rhombohedral Y2In2GaN5 (space group R-3m), (10-10) plane strained biaxially by -1.5% by vdW-DF3-opt2 => computed smallest direct gap 1.463 eV
orthorhombic BaMgZn2 (space group Amm2) by MACE-MPA-0 (machine-learned potential) => volume 28 Å³/atom
tetragonal Ca2Rh (space group I4/mmm) by SevenNet-0 (machine-learned potential) (remark: doubtful: it relaxed to a cell whose proportions differ from the given one's by over 8%) => bulk modulus 39 GPa
epsilon-dititanium nitride by r²SCAN (remark: without LO-TO splitting) => top optical phonon 643 cm-1
PbCd2SeTe2 (space group Cm), +0.75% uniaxial strain along [010] by LDA => computed band gap 1.1 eV
cubic ZrRuFeSn (space group F-43m) by r²SCAN => computed smallest direct gap 0.314 eV
tetragonal ordered Co2Ge0.5Si0.5 (space group P4/mmm), using the Pt4GeSi cell parameters by r²SCAN (remark: doubtful) => lowest optical phonon at the zone centre (negative if imaginary) -85.83 cm⁻¹
tetragonal ZrPt2Ni (space group P4/mmm) by SevenNet-l3i5 (machine-learned potential) (remark: without LO-TO splitting) => top optical phonon 220 cm-1
tetragonal Lu5In (space group P4/mmm), using the Y5In cell parameters by GGA-PBEsol (remark: without LO-TO splitting) => top optical phonon 108 cm-1
rhombohedral Mg2HgZn2Se5 (space group R3m) by r²SCAN => energy of formation -1.0 eV/atom
tetragonal TaPO5 (space group P4/nmm) by r2SCAN+D3(BJ) => computed smallest direct gap 4.804 eV
tetragonal HfTiGe2O8 (space group I-4), under 8 GPa by r2SCAN+D3(BJ)-ATM => mean electronic relative permittivity 5.110, long-wavelength refractive index (mean over directions) 2.261, birefringence (extraordinary less ordinary index) -0.080
NaRhBr6 (space group R-3) by GGA-PBEsol => energy of formation -0.7 eV/atom
monoclinic AgHTe (space group P21/m), using the NaHTe cell parameters by r²SCAN => lowest optical phonon at the zone centre (negative if imaginary) 46.77 cm⁻¹
LaLiSTe (space group R-3m), +1.5% biaxial strain in the (10-10) plane, other dimensions held by HSE => computed smallest direct gap 3.300 eV, energy relative to the unstrained cell 3.687 meV/atom, mean in-plane stress, positive in tension 1.379 GPa
orthorhombic chromium tetraphosphide (CrP4) (space group Immm) by GGA-PBEsol => energy of formation 0.1 eV/atom
orthorhombic NbPdGeSi (space group Pmn21) by HISS => density of states within about 0.2 eV of the Fermi level 0.549 states/eV per atom
monoclinic ScGe2SbSe2S3 (space group Cm) by LDA (remark: doubtful) => hole mass (harmonic mean over directions) 0.214 m_e
trigonal CsAgPtF6 (space group P312) by PET-MAD-S 1.6+D3(BJ) (machine-learned potential) (remark: without LO-TO splitting) => top optical phonon 589 cm-1
cubic In3TaS4 (space group I-43m) by r²SCAN => mean electronic relative permittivity 7.665, long-wavelength refractive index (mean over directions) 2.768, birefringence (extraordinary less ordinary index) 0.000
triclinic TlHHfF6 (space group P1) by GGA-PBEsol => elastic Debye temperature 104.6 K
rhombohedral Mg2Cd3S4Te (space group R3m) by HSE => energy of formation -1.0 eV/atom
monoclinic magnesium metatitanate (MgTiO3) (space group C2/m) by r²SCAN => mean distance from the Ti site to its 4 nearest neighbours 1.829 Å
cubic Li3TaS4 (space group P-43m) by SOGGA => energy of formation -1.1 eV/atom